Simulation summary

Cd2Cu3Co3N2 (space group No. 115), +0.8% biaxial strain in the (001) plane; r2SCAN; total magnetic moment per atom 0.30 μ_B/atom